Computed values

* HfIr8 [I4/mmm]: PBEsol (remark: without LO-TO splitting) highest-frequency Γ mode without LO–TO splitting 193 cm^-1
* Sc2Ge2Te5 [Cm, No. 8]: PET-MAD-S 1.6 (machine-learned potential) (remark: without LO-TO splitting) highest-frequency Γ mode without LO–TO splitting 214 cm^-1
* Ca3Pd2As4 [C2/m, No. 12]: MACE-MPA-0 (machine-learned potential) (remark: without LO-TO splitting) highest-frequency Γ mode without LO–TO splitting 207 cm^-1
* MgAgBi [P4/nmm]: PBEsol (remark: without LO-TO splitting) highest-frequency Γ mode without LO–TO splitting 186 cm^-1
* Nb2MnPd [P4/mmm, No. 123]: PET-OMat-S (machine-learned potential) (remark: without LO-TO splitting) highest-frequency Γ mode without LO–TO splitting 216 cm^-1
* CdHgZnS3 [P21]: SevenNet-0 (machine-learned potential) (remark: without LO-TO splitting) highest-frequency Γ mode without LO–TO splitting 281 cm^-1
* PtCu6 [R-3, No. 148]: PBEsol (remark: without LO-TO splitting) highest-frequency Γ mode without LO–TO splitting 234 cm^-1
* Hf4TiN4 [I4/m, No. 87]: PET-MAD-S 1.6 (machine-learned potential) (remark: without LO-TO splitting) highest-frequency Γ mode without LO–TO splitting 568 cm^-1
* MoRu2Co [P-6m2, No. 187]: PET-OMat-S (machine-learned potential) (remark: without LO-TO splitting) highest-frequency Γ mode without LO–TO splitting 233 cm^-1
* FeCo3 [P-3m1, No. 164]: SevenNet-l3i5 (machine-learned potential) (remark: without LO-TO splitting) highest-frequency Γ mode without LO–TO splitting 396 cm^-1
* WRh3 [Pmmn]: SevenNet-l3i5 (machine-learned potential) (remark: without LO-TO splitting) highest-frequency Γ mode without LO–TO splitting 217 cm^-1
* ZrTi2Se6 [C2/m, No. 12]: rVV10 (remark: without LO-TO splitting) highest-frequency Γ mode without LO–TO splitting 268 cm^-1
* Mg4La2IrRh [Amm2, No. 38]: PET-OMAD-S (machine-learned potential) (remark: without LO-TO splitting) highest-frequency Γ mode without LO–TO splitting 253 cm^-1
* Cu3SbTe4 [Pmn21]: PBEsol (remark: without LO-TO splitting) highest-frequency Γ mode without LO–TO splitting 195 cm^-1
* CaY4Rh5 [P4/mmm, No. 123]: SevenNet-0 (machine-learned potential) (remark: without LO-TO splitting) highest-frequency Γ mode without LO–TO splitting 221 cm^-1
* SrPtPdO6 [P312]: SevenNet-0 (machine-learned potential) (remark: without LO-TO splitting) highest-frequency Γ mode without LO–TO splitting 583 cm^-1
* RbNaPb2As2 [P3m1, No. 156]: PBEsol (remark: without LO-TO splitting) highest-frequency Γ mode without LO–TO splitting 183 cm^-1
* MgNi2In4 [R-3m, No. 166]: PBEsol (remark: without LO-TO splitting) highest-frequency Γ mode without LO–TO splitting 264 cm^-1
* Cd4MnS4Se [I-4, No. 82]: MACE-MPA-0 (machine-learned potential) (remark: without LO-TO splitting) highest-frequency Γ mode without LO–TO splitting 284 cm^-1
* Ti4CrN5 [I4/mmm, No. 139]: MACE-MPA-0 (machine-learned potential) (remark: not the ground state; without LO-TO splitting) highest-frequency Γ mode without LO–TO splitting 520 cm^-1
* Hf4CoBi2 [I4/mcm, No. 140]: PBEsol (remark: without LO-TO splitting) highest-frequency Γ mode without LO–TO splitting 308 cm^-1
* HfNbN2 [Pbcm]: PBEsol (remark: without LO-TO splitting) highest-frequency Γ mode without LO–TO splitting 661 cm^-1
* Ti3Pt2NiSi3 [Imm2, No. 44]: SevenNet-l3i5+D3(BJ) (machine-learned potential) (remark: without LO-TO splitting) highest-frequency Γ mode without LO–TO splitting 361 cm^-1
* Ti2CuAl3 [P63/mmc]: PBEsol (remark: without LO-TO splitting) highest-frequency Γ mode without LO–TO splitting 529 cm^-1